Calculated properties

- rutile titanium(IV) oxide, titanium-site molybdenum, charge -1, spin 3/2, about D2h symmetry, nucleus: Ti with 6 O at 1.90 to 2.01 Å, 2.95 Å from the atom with the most spin, mean of 2 alike: DFT-HSE06 (remark: hardly checked against measurements for such a metal; the orbital term is left out, and may be large) A_dip(⁴⁷Ti) (A∥ = A_iso + 2A_dip) -0.14 MHz